| Formula | System | Theory | Remark | log10 of the probability of reaction per impinging gas molecule at 300 °C, provided the layer does not block it |
|---|---|---|---|---|
| the reaction AlH3(N(CH3)3)* → AlH2(N(CH3)3)* + H* on Rh(111) precovered with 1.9 acac per nm² | 1.57 nm² cell, acac: acetylacetonate | harmonic transition-state theory on optB88-vdW//rev-vdW-DF2 | the same calculation in rev-vdW-DF2 missed its lab check on clean surfaces' barriers; may be too fast, as any rise to the separated fragments isn't counted | 0.0 |
| the reaction Ru(EtCp)2* → Ru(EtCp)* + (EtCp)* on Ru(10-15) precovered with 5.9 NH per nm² | 1.69 nm² cell | harmonic transition-state theory on optB88-vdW//rev-vdW-DF2 | the same calculation in rev-vdW-DF2 missed its lab check on clean surfaces' barriers; the barrier may be too high, as the path starts above the reactants' lowest state; the layer rearranges into a higher form than its reference, and a lower one may exist; the search may have missed a lower arrangement of the layer; may be too fast, as any rise to the separated fragments isn't counted | 0.0 |
| dissociation of adsorbed (CH<sub>3</sub>)<sub>3</sub>CNH<sub>2</sub> to adsorbed CH<sub>3</sub>C(CH<sub>2</sub>)(CH<sub>3</sub>)NH<sub>2</sub> and H on Mo(110) with 2.3 preadsorbed acetylacetonate ligands per nm² | 1.75 nm² cell, acac: acetylacetonate | harmonic transition-state theory on rev-vdW-DF2 | this method missed its lab check on clean surfaces' barriers; the layer has a lower arrangement that the search missed; any barrier to entering the layer is left out; may be too fast, as any rise to the separated fragments isn't counted | -2.9 |
| the reaction Ir(C2H4)2(Cp)* → Ir(cyclo[CCHCHCHCH])(C2H4)2* + H* on Ir(111) precovered with 5.0 O per nm² | 1.61 nm² cell | harmonic transition-state theory on RPBE//rev-vdW-DF2 | the barrier may be too low, as DFT didn't follow the whole path; any barrier to entering the layer is left out; no saddle, as the path falls straight to the products; may be too fast, as any rise to the separated fragments isn't counted | -13.1 |